According to GGA-PBEsol, InB4P5 (space group R3m) has a volume of 13.6 Å³/atom.

At the SevenNet-0 (machine-learned potential) level, Ruddlesden–Popper Cs3Cd2Cl7 shows an energy of formation of -1.65 eV/atom.

At the r²SCAN+D4 level, BaCdCO3F2 (space group P6_3/m) shows a lowest optical phonon at the zone centre (negative if imaginary) of 65.55 cm⁻¹, a mean electronic relative permittivity of 2.874, a long-wavelength refractive index (mean over directions) of 1.695 and a birefringence (extraordinary less ordinary index) of -0.109.

At the HSE12 level, Ba2SrAs2 (space group P-3m1) shows a mean electron mass of 0.40 m_e.

At the r²SCAN level, half-Heusler NbIrGe shows a lowest optical phonon at the zone centre (negative if imaginary) of 198.7 cm⁻¹.

According to r²SCAN, Cu3Ni2 (space group C2/m) (in the unit cell of Mo3Ni2) has a density of states within about 0.2 eV of the Fermi level of 0.996 states/eV per atom.

At the HSE level, PbTe2 (space group I4/mcm) (+4.5% shear strain between [110] and [001]) (remark: without LO-TO splitting) shows a top optical phonon of 187 cm-1.

According to r²SCAN+D3(BJ), Al4S4TeSe (space group Cm) (remark: without LO-TO splitting) has a top optical phonon of 492 cm-1.